Compound  Space group  Case  Functional  Result
orthorhombic ZrTa$_2$C$_2$  Immm, orthorhombic  -  HISS  near-Fermi-level density of states (DOS, window half-width ≈ 0.2 eV) 0.244 states/eV per atom
trigonal Ni$_2$CuIn$_3$  P-3m1, trigonal  -  SCAN  near-Fermi-level density of states (DOS, window half-width ≈ 0.2 eV) 0.304 states/eV per atom
rhombohedral Ba$_2$IrCu  R3m, rhombohedral  -  r2SCAN  near-Fermi-level density of states (DOS, window half-width ≈ 0.2 eV) 0.477 states/eV per atom; average Fermi velocity 2.977 10⁵ m/s; direction-averaged ω$_p$ 2.127 eV; Drude ħω_p (ab-plane component) 1.855 eV; ω$_p$ ∥ c 2.586 eV; direction-averaged ρλ 48.38 10⁻¹⁶ Ω m²
orthorhombic TaMoN$_2$  Cmc2$_1$, orthorhombic  cell parameters taken from TaNbN$_2$  PBEsol  near-Fermi-level density of states (DOS, window half-width ≈ 0.2 eV) 0.464 states/eV per atom